Calculated properties

Formula	Space group	Functional	Density of states within about 0.2 eV of the Fermi level [states/eV per atom]
hexagonal La₃Rh₂CuIn₃	No. 189	HSEsol	0.555